Task: estimate the HSE06 result for germanium (111) (10.0 Å film, hydrogen-capped).
Answer: calculated smallest valence-to-conduction band gap at the same k-point 1.019 eV

Task: estimate the r2SCAN result for hexagonal MoAl5 (10-10) [P6_322] (8.5 Å film).
Answer: mean distance to the closest neighbouring atom 2.659 angstrom, film thickness measured between the outermost atomic centers 7.028 angstrom and smallest interatomic separation 2.596 angstrom